First-principles data

zinc-blende InP [F-43m, cubic], bismuth dopant on an indium site (BiIn), charge +2, atom: P with 1 Bi at 2.62 Å and 3 In at 2.62 Å, 2.6 Å from the defect / r2SCAN / Bader charge of P (ground state): -0.70 e
substitutional P on the Ti site in amorphous Ti42Si8N50, averaged over sites / r2SCAN (remark: a learned potential made the glass) / Bader charge of P: 1.92 e / Bader volume of P: 10.2 Å³ / magnetic moment of P: 0 μB / distance from P to its nearest atom: 1.68 Å